Computed values

Task: estimate the r2SCAN+rVV10 result for a free-standing (101) film of 8 cation layers cut from monoclinic (P21/c) Hf0.5Zr0.5O2 (Hf and Zr in alternate planes, with 3 H2O taken up on each face per 41 Å² cell) (remark: not checked against measurements).
Answer: cation layer 1–2 spacing (surface layer = 1, avg. of both sides) 1.596 Å, cation layer 2–3 spacing (surface layer = 1, avg. of both sides) 1.735 Å, cation layer 3–4 spacing (surface layer = 1, avg. of both sides) 1.674 Å and cation layer 4–5 spacing (surface layer = 1, avg. of both sides) 1.706 Å

Task: estimate the r2SCAN+rVV10 result for a freestanding GeO<sub>2</sub> thin film with (100) surfaces and 12 cation layers derived from the orthorhombic α-PbO<sub>2</sub>-type structure (Pbcn) (clean slab, indexed to a 4.3 × 5.3 × 4.8 Å bulk cell) (remark: not checked against measurements).
Answer: cation layer 1–2 spacing (surface layer = 1, avg. of both sides) 2.117 Å, cation layer 2–3 spacing (surface layer = 1, avg. of both sides) 2.149 Å, cation layer 3–4 spacing (surface layer = 1, avg. of both sides) 2.157 Å, cation layer 4–5 spacing (surface layer = 1, avg. of both sides) 2.154 Å, cation layer 5–6 spacing (surface layer = 1, avg. of both sides) 2.154 Å and cation layer 6–7 spacing (surface layer = 1, avg. of both sides) 2.155 Å

Task: estimate the r2SCAN+rVV10 result for an unsupported (010) thin film of polar orthorhombic HfO<sub>2</sub> (space group Pmn21) with a thickness of 6 metal-atom layers (Miller indices referred to a 3.4 × 5.1 × 3.8 Å cell, 2 H<sub>2</sub>O adsorbed per 26 Å² surface cell on each side) (remark: not checked against measurements).
Answer: cation layer 1–2 spacing (surface layer = 1, avg. of both sides) 2.469 Å, cation layer 2–3 spacing (surface layer = 1, avg. of both sides) 2.695 Å and cation layer 3–4 spacing (surface layer = 1, avg. of both sides) 2.436 Å